Crystal  Space group  Case  Theory  Vacuum work function [eV]
MoTc$_2$B (molybdenum technetium boride)  Cmcm, no. 63  (010) face  DFT-r2SCAN  5.01
CaRh$_3$Si$_2$ (calcium rhodium silicide)  Imma, no. 74  (130) face  DFT-r2SCAN  4.05
TiIrPt2  P4/mmm  (001) surface  DFT-r2SCAN  4.69
ScNi$_4$As$_2$ (scandium nickel arsenide)  P4$_2$/mnm, no. 136  (201) face, no spin  DFT-r2SCAN  4.45
Mn$_2$CoAs$_3$ (manganese cobalt arsenide)  P6$_3$/mmc, no. 194  (10$\bar{1}$0) face  DFT-r2SCAN  4.98
ZnTa$_3$Se$_6$ (zinc tantalum selenide)  P6$_3$22, no. 182  (0001) face  DFT-r2SCAN  4.44
Ti$_4$Mn$_2$CoSn intermetallic  R$\bar{3}$m, no. 166  (01$\bar{1}$2) face  DFT-r2SCAN  3.28
Pt$_6$ZnAl intermetallic  P4/mmm, no. 123  (111) face  DFT-r2SCAN  5.02
TiNbAl$_2$ intermetallic  Cmmm, no. 65  (021) face  DFT-r2SCAN  4.47
Ti$_4$N$_5$ (titanium nitride)  C2/m, no. 12  (201) face  DFT-r2SCAN  4.18
Hf$_3$Ge (hafnium germanide)  P4$_2$/n, no. 86  (001) face  DFT-r2SCAN  4.21
Hf$_2$Bi intermetallic  C2/m, no. 12  (001) face  DFT-r2SCAN  3.99
YAu3  Cmcm  (112) surface  DFT-r2SCAN  4.00
Zn$_2$Hf$_2$GeSi (120)  Pmn2$_1$, no. 31  -  DFT-r2SCAN  4.28
InGeTe$_2$ (10$\bar{1}$4)  R$\bar{3}$m, no. 166  -  r2SCAN+rVV10  4.45
Ta$_2$Zr$_3$Li$_2$C$_4$N$_2$ (0001)  P$\bar{3}$m1, no. 164  -  DFT-r2SCAN  2.93
BaBeSi (barium beryllium silicide)  P6$_3$/mmc, no. 194  (10$\bar{1}$1) face  r2SCAN+rVV10  2.62
BiPd$_2$IrSbTe (010)  Pnma, no. 62  -  DFT-PBEsol  4.62
SrScHf$_2$N$_4$ (strontium scandium hafnium nitride)  R$\bar{3}$m, no. 166  (0001) face  DFT-PBEsol  3.07
MoSi2-type AlAu$_2$ (211)  -  -  DFT-r2SCAN  4.65
Mg$_5$Hg$_3$ intermetallic  P6$_3$/mcm, no. 193  (10$\bar{1}$1) face  DFT-r2SCAN  3.88
Lu$_5$Ir$_4$Ge$_{10}$ (lutetium iridium germanide)  P4/mbm, no. 127  (310) face  DFT-r2SCAN  4.62
TiWFe4Al2  I41/amd  (102) surface, no spin  DFT-r2SCAN  4.70
GaNi$_{12}$Te$_{20}$Cl$_3$ (001)  C2/m, no. 12  no spin  r2SCAN+rVV10  6.12